Simulation summary

Task: estimate the DFT-PBEsol result for ordered Al$_{0.5}$In$_{0.5}$BSb$_{2}$ (space group No. 115) (SL with (m, n) = (1, 1)).
Answer: volume 24.4 Å³ per atom